Task: estimate the hybrid DFT (HSE06) result for defect chalcopyrite Al2CdS4 [No. 82].
Answer: calculated band gap Eg 4.02 eV
Measurements on it find a band gap of 4.2 eV (tetragonal, approximate).

Q: What does DFT (r2SCAN) give for K5NbO5 [Pbcm]?
A: The crystal density is 2.74 g cm⁻³, the signed distance to the hull of all other phases (positive above) is 9 meV atom⁻¹ and the cohesive energy (E_coh) is 4.33 eV/atom.